DFT results

Calculations on Ba4Te3SeS4 in Cm with HSE06+D3 yield a computed band gap of 1.19 eV.
Calculations on TiTaPt2Al4 in Pmm2 with PBEsol+DMFT yield a computed band gap of 0.00 eV.
Experiment gives bulk HgSe (F-43m) a band gap of 0.0 eV (zero-gap material). Calculations on a nanosheet of HgSe in #62 (2 layers) with HISS yield a computed band gap of 1.58 eV.
With LDA, we obtain for BaPbZr2O6 in #225 a computed band gap of 2.85 eV.
With GGA-PBEsol, we obtain for a thin (100)-oriented layer of YPdAs (about 14 Å thick (on the ordered crystal's own axes), with Sc for the outermost Y) a computed band gap of 0.00 eV.
With rev-vdW-DF2, we obtain for a sheet of ZrGeSSe3 in Cmc21 (2 layers) a computed band gap of 0.88 eV.
As measured, Bi2Se3 (phase not stated) has a band gap of 0.3 eV (bulk, approximate). With optB86b-vdW, we obtain for Bi2Se3 in P21/m a computed band gap of 1.00 eV.
With HSE06+D3(BJ), we obtain for a sheet of NbMo2Se4Te2 in Cm (2 layers) a computed band gap of 0.00 eV.
Experiment gives ZnGeP2 (I-42d) a band gap of 2.2 eV (chalcopyrite, 0 K, direct). Calculations on chalcopyrite ZnGeP2 in #122 with mBEEF yield a computed band gap of 1.76 eV.
Calculations on Co4Se4BrCl3 in #1 with r2SCAN+rVV10 yield a computed band gap of 1.06 eV.
With mBEEF, we obtain for a thin (100)-oriented layer of Hf4Ru3Ir (about 11 Å thick ({110} on the underlying cubic axes)) a computed band gap of 0.00 eV.
With HSE12s, we obtain for ScHf2Rh4Zn (10-10) in #166 (6.4 Å film) a computed band gap of 0.00 eV.